DFT results

ZrSi2 (Cmcm), one S atom captured by the Si monovacancy, minimum-energy V_Si site, local environment of S: 8 Si, 4 Zr; r2SCAN meta-GGA; shortest sulfur-silicon distance: 2.73 Å; shortest sulfur-zirconium distance: 2.77 Å; S–vacancy distance (vacancy on the nearest ideal Si site): 0.01 Å